Computed values

[HSE06-D3(BJ)//r2SCAN+rVV10] amorphous SiO2 with 4.1 OH per nm², etch step (*O)3SiCl + HF(g) → (*O)2SiClF + *OH (HF breaking the Si-O back bond), at the Si that starts bonded to O at 1.61, O at 1.63, O at 1.64 and Cl at 2.01 Å, whose 1.64 Å bond breaks, 1.45 nm² cell (remark: r2SCAN+rVV10 missed its lab check on barriers; one patch of a glass that a learned potential made; one site of one small amorphous model; the surface is metastable, as it has a lower form): activation energy Ea with respect to the adsorbed reactant state = 1.43 eV, TS energy relative to isolated reactants = 0.81 eV, reverse barrier = 1.99 eV
[r2SCAN] amorphous InGaZnO4 (cooled at 3 K/ps), Zn atom (bonded to 4 O; 3.46 Å from the defect) at an O vacancy (charge +2; the missing O was bonded to 2 In and 1 Zn; nearest metals In at 2.2 Å, Zn at 2.5 Å, Ga at 2.9 Å, In at 3.4 Å and Zn at 3.5 Å) (remark: such values missed their lab check; a learned potential made the glass): ⁶⁷Zn C_Q = -29.1 MHz, electric-field-gradient (EFG) asymmetry η = 0.69